compound, symmetry, case, functional, remark, ΔE_sub [eV]
Fe2CoGe, F-43m, "Si substituting for Ge, 1 in 8", r2SCAN, -, -0.85
GeS2, No. 43, "Rh_Ge center (site 2 of 2), 1 of 12 replaced", MACE-MPA-0 (machine-learned potential), -, 1.59
Ba2HgSbBi, No. 36, "Ge_Sb center, 1 of 6 replaced", r2SCAN, doubtful, 1.54
Sn2SSe, No. 160, "Ga_Sn center (next to 3 S), 1 of 14 replaced", r²SCAN+rVV10, doubtful: it includes the strain energy of another functional's geometry, 0.18
rutile GeO2, -, "Co_Ge center, 1 of 8 replaced", HSE06, doubtful: it includes the strain energy of another functional's geometry, 2.78
Au6Ag, No. 123, "Ni_Ag center, 1 of 4 replaced", PBEsol, -, 0.47
Nb4N5, I4/m, "O substituting for N (5-fold site), 1 in 20", PBEsol, -, -1.81
TaAlB, No. 15, "Cl_B center, 1 of 10 replaced", PBEsol, -, 5.45
CaY2Al9, No. 166, "Hf_Ca center, 1 of 4 replaced", PBEsol, -, 1.16
6H-Ba3CaRu2O9, -, "Te_Ru center, 1 of 4 replaced", r2SCAN, not the ground state; doubtful, -0.70
CaTiGe2O7, No. 5, "N_O center (site 2 of 4), 1 of 21 replaced", r²SCAN+D3(BJ)-ATM, doubtful: it includes the strain energy of another functional's geometry, 4.74
Pt4Cu2Al9, No. 156, "In_Al center (site 6 of 9), 1 of 27 replaced", r2SCAN, -, 0.81
Co3Si, No. 194, "As_Si center, 1 of 6 replaced", HSE06, doubtful: it includes the strain energy of another functional's geometry, 1.24
tilasite (CaMgAsO4F), -, "Bi_Ca center, 1 of 4 replaced", r²SCAN+rVV10, doubtful: it includes the strain energy of another functional's geometry, 6.84
In4NP3, No. 38, "Ru_In center (next to 4 P), 1 of 16 replaced", PBEsol, -, 0.23
CrGaSe3, No. 9, "Pb_Cr center, 1 of 6 replaced", PET-OMat-S (machine-learned potential), doubtful: it includes the strain energy of another functional's geometry, 0.92
ZrS, No. 109, "Hf_Zr center, 1 of 18 replaced", AM05, doubtful: it includes the strain energy of another functional's geometry, 0.28
Sr2CuO3, No. 71, "Bi_Cu center, 1 of 5 replaced", r2SCAN, -, 1.37
CuAl6, No. 139, "Co_Cu center, 1 of 5 replaced", LAK, doubtful: it includes the strain energy of another functional's geometry, -0.37
Cd5S3Se2, Cm, "As substituting for S (site 1 of 2), 1 in 9", r2SCAN, -, 2.47
Zn3S2Se, No. 156, "Cl_Se center, 1 of 4 replaced", PBEsol, -, 1.24
La3TiSb5, No. 193, "As_Sb center (8-fold site), 1 of 20 replaced", r2SCAN, -, -0.15
Cd8Se3Te5, Cm, "Mn substituting for Cd (site 5 of 5), 1 in 16", r²SCAN+rVV10, doubtful: it includes the strain energy of another functional's geometry, -0.17
CaPtSi, No. 198, "Sn_Si center, 1 of 16 replaced", LDA, doubtful: it includes the strain energy of another functional's geometry, 1.07